r2SCAN meta-GGA run on Ti4C3O in Pm-3m, #221 finished: mass density = 5.08 g/cc, E_compound − E_competing phases = 33 meV per atom, E_coh per atom = 7.01 eV atom⁻¹, N(EF) = 0.32 per eV per atom
r2SCAN meta-GGA run on BiIn in Fm-3m, #225 finished: mass density = 8.77 g/cc, E_coh per atom = 2.32 eV atom⁻¹, N(EF) = 0.629 per eV per atom
r2SCAN meta-GGA run on GeTe2 in I-42d, #122 finished: mass density = 5.04 g/cc, E_compound − E_competing phases = 8 meV per atom, E_coh per atom = 2.84 eV atom⁻¹
r2SCAN meta-GGA run on Zr12AlScN16 in P4/mmm, #123 finished: mass density = 6.25 g/cc, E_compound − E_competing phases = 43 meV per atom, E_coh per atom = 6.92 eV atom⁻¹, N(EF) = 0.15 per eV per atom
r2SCAN meta-GGA run on CaAl2O4 in P21 finished: mass density = 2.94 g/cc, E_compound − E_competing phases = 15 meV per atom, E_coh per atom = 6.26 eV atom⁻¹; vs observed: CaAl2O4 (orthorhombic): density 2.98 g/cm³ (single crystal)
DFT (PBEsol) run on Fe6Be3Ga2Si5 in P4/mmm finished: mass density = 6.37 g/cc, E_compound − E_competing phases = 136 meV per atom, N(EF) = 0.30 per eV per atom
r2SCAN meta-GGA run on Na4SrC3N6 in Im-3m, #229 finished: mass density = 2.45 g/cc, E_compound − E_competing phases = 24 meV per atom, E_coh per atom = 4.79 eV atom⁻¹
r2SCAN meta-GGA run on Au2Ag3K in P6/mmm, #191 finished: mass density = 9.65 g/cc, E_compound − E_competing phases = 34 meV per atom, E_coh per atom = 2.86 eV atom⁻¹, N(EF) = 0.23 per eV per atom
r²SCAN+U run on Mg8Ni3Mn2O13 in P-1 finished: mass density = 4.62 g/cc, E_compound − E_competing phases = 20 meV per atom
r2SCAN meta-GGA run on Cu2PmBS4 in Ama2, #40 finished: mass density = 5.04 g/cc, E_compound − E_competing phases = 37 meV per atom
r2SCAN meta-GGA run on ZnGa2GeN4 in I-42m finished: mass density = 6.10 g/cc, E_compound − E_competing phases = 6 meV per atom, E_coh per atom = 4.26 eV atom⁻¹
r²SCAN+rVV10 run on SnPt2S6 in P-3m1, #164 finished: mass density = 6.42 g/cc, E_compound − E_competing phases = 27 meV per atom, E_coh per atom = 4.26 eV atom⁻¹